First-principles data

We ran MACE-MPA-0 (machine-learned potential) on substitutional Zr on the Yb site (Zr$_{\mathrm{Yb}}$) (site 1 of 3) in Au$_{3}$Yb$_{7}$ in P6$_{3}$mc (1-in-28 replacement) and found that its ΔE$_{sub}$ is 1.42 eV.